GGA-PBEsol predicts that HgZn3S4 [P3m1] (+2% biaxial strain in the (10-10) plane, other dimensions held) has an average nearest-neighbor distance of 2.378 Å, a shortest Hg nearest-neighbour distance of 2.529 Å and a maximum distance from Hg to its first-shell neighbors of 2.540 Å.

GGA-PBEsol gives LaBi2 [Cmce] (+2% biaxial strain in the (010) plane, other dimensions held) an average nearest-neighbor distance of 3.198 Å, a shortest La nearest-neighbour distance of 3.275 Å and a maximum distance from La to its first-shell neighbors of 3.567 Å.

GGA-PBEsol gives PbTaCSn [P3m1] (on the lattice of GeTaCSn) an average nearest-neighbor distance of 2.301 Å and a mean radius of the first coordination shell around the lead site of 2.884 Å.

r²SCAN gives LaNi3B2 [P6/mmm] (on the lattice of LaRh3B2) an average nearest-neighbor distance of 2.382 Å and a mean distance d_avg of the 4 nearest atoms from the Ni site of 2.231 Å.

rVV10 gives C [Fmmm] (+4.5% shear strain between [010] and [001]) an average nearest-neighbor distance of 1.426 Å, a shortest C nearest-neighbour distance of 1.426 Å and a maximum distance from C to its first-shell neighbors of 1.427 Å.

GGA-PBE predicts that Ir2GeSi [P2_1] (+1.5% biaxial strain in the (001) plane, other dimensions held) has an average nearest-neighbor distance of 2.533 Å, a shortest Ge nearest-neighbour distance of 2.522 Å and a maximum distance from Ge to its first-shell neighbors of 3.083 Å.

GGA-PBE predicts that theta-Al2O3 [C2/m] (+2.25% shear strain between [001] and [010]) has an average nearest-neighbor distance of 1.801 Å, a shortest O nearest-neighbour distance of 1.771 Å and a maximum distance from O to its first-shell neighbors of 2.051 Å.

GGA-PBEsol predicts that BaSrHf2O6 [Imm2] (on the lattice of BaSrTi2O6) has an average nearest-neighbor distance of 2.084 Å and a mean distance d_avg of the 6 nearest atoms from the Hf site of 2.001 Å.

GGA-PBE predicts that Ge5SiN8 [I-4] (+2.25% shear strain between [100] and [001]) has an average nearest-neighbor distance of 1.818 Å, a shortest Ge nearest-neighbour distance of 1.843 Å and a maximum distance from Ge to its first-shell neighbors of 1.888 Å.

GGA-PBE gives Nb3V3SnGe [Pmm2] (-2.4% uniaxial strain along [010], other dimensions held) an average nearest-neighbor distance of 2.511 Å, a shortest Sn nearest-neighbour distance of 2.799 Å and a maximum distance from Sn to its first-shell neighbors of 2.867 Å.

GGA-PBE predicts that a 2D slab of As4P3I3 (+1% biaxial strain in its plane) has an average nearest-neighbor distance of 2.545 Å, a z_max − z_min of the atomic positions of 6.081 Å, a shortest P nearest-neighbour distance of 2.295 Å and a maximum distance from P to its first-shell neighbors of 2.615 Å.

GGA-PBEsol predicts that a 2D slab of TiSe2 (+3% biaxial strain in its plane) has an average nearest-neighbor distance of 2.551 Å, a z_max − z_min of the atomic positions of 3.015 Å, a shortest Se nearest-neighbour distance of 2.551 Å and a maximum distance from Se to its first-shell neighbors of 2.551 Å.